When WF6 on am-Ta2O5 with a surface OH concentration of 4.7×10¹⁴ cm⁻² (intact molecule, surface coverage 0.79 nm^-2) is calculated with ωB97M-V//r2SCAN+rVV10 (remark: not checked against measurements; one small patch, and a learned potential made the glass; the surface is metastable, as it has a lower form), the adsorption energy E_ads (negative = exothermic) is -1.19 eV.
When RuO4 on CO/Ru(10-15) at a precoverage of 8.9 CO/nm² (surface cell area 1.35 nm²) is calculated with r2SCAN+rVV10//rev-vdW-DF2 (remark: the same calculation in rev-vdW-DF2 missed its lab check on clean surfaces; the layer rearranges into a higher form than its reference, and a lower one may exist; the search may have missed a lower arrangement of the layer), the E_ads (negative if bound) is -5.11 eV.
When GaN(0001) with NH2 on three of every four top Ga atoms and NH3 on the fourth, with adsorbed N2H4 (intact molecule, surface coverage 0.95 nm^-2) is calculated with RPBE-D3//r2SCAN+rVV10 (remark: not checked against measurements; the slab has an unscreened polarization field), the adsorption energy E_ads (negative = exothermic) is -0.34 eV.
We ran rev-vdW-DF2 on Ir(MeCp)(chd) adsorbed on Ir(211) precovered with 7.7 CO per nm² (1.82 nm² cell, chd: 1,3-cyclohexadiene) (remark: this method missed its lab check on clean surfaces; an adsorbate's ring lies on the surface, and has nearly left its metal) and found that its E_ads (negative if bound) is -1.73 eV.
We ran RPBE-D3//r2SCAN+rVV10 on OH adsorbed on AlN(0001), with three F for every four top Al atoms (coverage 1.00 per nm², intact) (remark: not checked against measurements; the slab has an unscreened polarization field; a bond of the surface opens) and found that its adsorption energy E_ads (negative = exothermic) is -2.09 eV.
We ran r2SCAN+rVV10 on CH4 on unpassivated amorphous HfO2 (intact molecule, surface coverage 0.84 nm^-2) (remark: not checked against measurements; one small patch, and a learned potential made the glass) and found that its adsorption energy E_ads (negative = exothermic) is -0.46 eV.
We ran HSE06-D3//r2SCAN+rVV10 on MeOH adsorbed on bare tetragonal SrTiO3(001), TiO2-ended (coverage 0.83 per nm², intact) (remark: the real surface's reconstruction is left out) and found that its adsorption energy E_ads (negative = exothermic) is -1.12 eV.
When W(NtBu)2(NMe2)2 adsorbed on fluorinated wurtzite ZnO(10-10), with 11.9 F per nm² (intact molecule, surface coverage 0.50 nm^-2) is calculated with HSE06-D3//r2SCAN+rVV10 (remark: not checked against measurements; the surface is metastable, as it has a lower form; a bond of the surface opens), the adsorption energy E_ads (negative = exothermic) is -2.21 eV.